According to r2SCAN meta-GGA, B20 manganese monogermanide (evaluated at temperature T = 600 K) has a 50% thermal conductivity accumulation frequency of 55 1/cm and a 90% thermal conductivity accumulation frequency of 133 1/cm.
According to HSE06 hybrid DFT, Al₄GeO₈ (space group C2/m) has a high-frequency relative permittivity of 2.98, a refractive index (RI) of 1.73, a n_max − n_min of 0.061, a reflectance R (hν < Eg) of 0.071 and an electronic polarisability of 12.2 Å³ per formula unit.
At the r2SCAN meta-GGA level, Mg(IO3)2 (space group P21) shows a max. phonon frequency of 864 1/cm, a highest zone-centre LO frequency of 864 1/cm, a phonon band centre of 358 1/cm, a θD (from mean phonon frequency) of 688 K, a max. phononic bandgap width of 242 1/cm and a zero-point vibrational energy of 66.7 meV per atom.
According to r²SCAN+rVV10, AgBiSnS4 (space group Imma) (remark: has imaginary modes) has a min. phonon freq. (imag. as negative) of -15 1/cm and a max. phonon frequency of 322 1/cm.